{"formula": "monoclinic As₂Se₃", "sg": "P2₁/c", "case": "Sn-for-As substitution (Sn_As), 4e site, 3-fold Se coordination, ⟨d⟩ = 2.42 Å", "xc": "r2SCAN+rVV10 with HSE06 band edges", "remark": "a charge may not be stable; this method missed its lab check on levels", "ZPL (e⁻ capture at q = 0) [eV]": 1.18, "lattice relaxation energy for electron capture by the 0 charge state [eV]": 0.39, "mean phonon energy of the q → q − 1 electron-capture transition with q = 0 [meV]": 17, "lower bound on the Huang–Rhys factor S for electron capture in charge state 0": 23.2, "classical electron capture barrier for charge state 0 [eV]": 0.41, "spectral width of the emission at room temperature (e⁻ capture, initial q = 0) [eV]": 0.34}
{"formula": "Rh_5 on the (101) surface of α-cristobalite SiO₂ bearing 4.9 F atoms per nm²", "case": "lowest-energy 3D or upright configuration", "xc": "r2SCAN+rVV10", "d_min(Rh-Rh) in the cluster [Å]": 2.36, "minimum distance to surface F atoms [Å]": 2.22, "sum of the Bader charges of the cluster atoms [e]": 0.28, "μ_spin(cluster), Hirshfeld [Bohr magnetons]": 1.1, "adhesion energy relative to the free cluster frozen in its supported geometry (positive = bound) [eV]": 2.24}
{"formula": "an isolated pair of neutral Co and In atoms", "case": "lowest electronic state found, relative to the separate atoms", "xc": "scalar-relativistic LDA", "remark": "not checked against measurements", "interaction energy at a separation of 0.3 Å [eV]": 8330.7, "interaction energy at a separation of 0.35 Å [eV]": 5608.9, "interaction energy at a separation of 0.4 Å [eV]": 3901.9, "interaction energy at a separation of 0.45 Å [eV]": 2812.7, "interaction energy at a separation of 0.5 Å [eV]": 2041.6, "interaction energy at a separation of 0.6 Å [eV]": 1072.9}
{"formula": "CH₃CC adsorbed on the Ni/Si termination of NiSi(111)", "xc": "rev-vdW-DF2", "net charge of the adsorbed species by Bader analysis [e]": -2.00, "adsorption-induced work function shift Δφ for a surface area of 1.16 nm² per adsorbate [eV]": -0.25, "highest adsorbate normal-mode frequency (harmonic approximation) [cm^-1]": 2994}
{"formula": "transition state of the gas-phase oxidative addition Ru(tmm)(CO)2 + NH3 → RuH(NH2)(tmm)(CO)2", "case": "singlet path; tmm: trimethylenemethane", "xc": "ωB97X-D3(BJ)", "absolute frequency of the imaginary mode [cm^-1]": 547, "C···H separation in the additional bonding contact between the reactants [Å]": 1.92, "order of the additional carbon-hydrogen bond between the two reacting species from Mayer analysis": 0.14, "Hirshfeld group charge Q of the atoms originating from the first reactant [e]": 0.18}
{"formula": "Si-N cleavage reaction in silicon nitride wet etching by aqueous OH⁻ (model cluster Si(NHSiH₃)(NH₂)₂-NH₂)", "case": "3 additional explicit water molecules, 1 M etchant, associative mechanism", "xc": "LC-ωPBE-D3(BJ)/SMD//B3LYP-D4", "remark": "this method missed its lab check; in ωB97M-V/SMD it lies below a neighboring minimum, so is no barrier from that side", "ΔG‡ for Si-N bond cleavage via TS3 measured from the separated reactants at 25 °C [kJ mol⁻¹]": 25.3}
{"formula": "amorphous In-Ga-Zn oxide (In:Ga:Zn = 4:2:3)", "case": "O atom (bonded to 1 In, 1 Ga and 1 Zn at 1.85 to 2.08 Å), defect-free, quenched sample 2", "xc": "LAK on r2SCAN geometries", "remark": "such values missed their lab check; a learned potential made the glass", "¹⁷O quadrupole coupling constant (C_Q) [MHz]": 3.88}
{"formula": "(0001)-oriented α-Al₂O₃ with a hydroxylated surface, 15.3 bridge-bonded OH per nm²", "case": "reaction O-AlMe2* + O3 → O-AlMe(OOOMe)* (oxidant's insertion; following O-H* + AlMe3 → O-AlMe2* + CH4; the grafted Al is bonded to one O and one OH of the surface), surface cell area 1.37 nm²", "xc": "RPBE//r2SCAN+rVV10", "remark": "not checked against measurements; a barrierless path may exist; a lower path may exist; a spin crossing wasn't calculated; its electronic state is in doubt; one determinant describes ozone poorly; the surface has already gained unpaired spins", "activation energy from the adsorbed state [eV]": 0.24, "overall kinetic barrier (largest cumulative energy climb between any state and a later one) [eV]": 0.24}
{"formula": "elementary step COH* + * → CO* + H* on Co(0001)", "xc": "r2SCAN+rVV10//rev-vdW-DF2", "remark": "not checked against measurements", "reaction energy for separately adsorbed reactants and products [eV]": -1.07}
{"formula": "interstitial H in amorphous InGaZnO4 (cooled at 3 K/ps)", "case": "charge -1, as a hydroxyl whose O is bonded to Zn at 1.95 Å, In at 2.17 Å, with the next O 1.66 Å from H", "xc": "r²SCAN", "remark": "a learned potential made the glass; this method's wavenumbers just missed their lab check", "calculated harmonic O-H stretch frequency [cm^-1]": 3283, "r(O–H) [Å]": 0.984, "Bader charge of H [e]": 0.60}
{"formula": "isolated neutral K–Cu atom pair", "case": "lowest-energy electronic solution found, vs. two non-interacting atoms", "xc": "scalar-relativistic LDA", "remark": "not checked against measurements", "interaction energy at a separation of 1.1 Å [eV]": 43.87, "interaction energy at a separation of 1.2 Å [eV]": 27.41, "interaction energy at a separation of 1.3 Å [eV]": 16.81, "interaction energy at a separation of 1.4 Å [eV]": 10.09, "interaction energy at a separation of 1.5 Å [eV]": 5.850, "interaction energy at a separation of 1.6 Å [eV]": 3.176}
{"formula": "interstitial H near the interface of Si4O5N2 on Si(001)", "case": "0.1 Å into the Si from interface 1, bonded to 1 N at charge +1, bonded to 1 Si at charge -1", "xc": "r²SCAN", "remark": "one site in one model; one charge is only metastable; the same calculation in HSE06 missed its lab check", "E(+1/0) − EV, with EV of Si [eV]": 1.17, "E(+1/-1) − EV, with EV of Si [eV]": 0.77}
{"formula": "diamond cubic Si", "sg": "Fd-3m", "case": "B on Si's site next to In on Si's site, charge -1, C3v symmetry, local vibrational mode: the only one, 2-fold degenerate", "xc": "r²SCAN", "harmonic frequency [cm^-1]": 660, "harmonic mode frequency ω (64-site supercell, Brillouin zone sampled at one point) [cm^-1]": 651, "harmonic local-mode frequency with boron-10 substituted for the defect's boron-11 atom [cm^-1]": 686}
{"formula": "diamond (C)", "case": "C–H complex (Cᵢ–Hᵢ), charge 0, spin 1/2, about Cs symmetry, nucleus: H with 1 C at 1.01 Å, part of the defect, 1.8 Å from the atom with the most spin", "xc": "PBEsol on HSE06 geometries", "isotropic ¹H HFCC a_iso [MHz]": 1.82, "¹H dipolar hyperfine coupling T (A∥ = a_iso + 2T) [MHz]": 5.66, "Voronoi spin population of the atom [electrons]": 0.002}
{"formula": "TiO₂/SiO₂ superlattice (rutile phase, (100) stacking)", "case": "2 and 1 cation planes in turn, stress-free, space group Pnnm", "xc": "r2SCAN+rVV10", "remark": "not checked against measurements", "relative contribution of O orbitals to the VB edge": 0.99, "normalized projection of the CBM onto Ti atoms": 0.88, "normalized projection of the CBM onto O atoms": 0.09}
{"formula": "isolated neutral As–W atom pair", "case": "lowest-energy electronic solution found, vs. two non-interacting atoms", "xc": "scalar-relativistic Hartree-Fock", "remark": "not checked against measurements; lacks spin-orbit coupling, which matters here", "interaction energy at a separation of 1.6 Å [eV]": 14.50, "interaction energy at a separation of 1.8 Å [eV]": 5.219, "interaction energy at a separation of 2 Å [eV]": 1.335, "interaction energy at a separation of 2.2 Å [eV]": -0.207}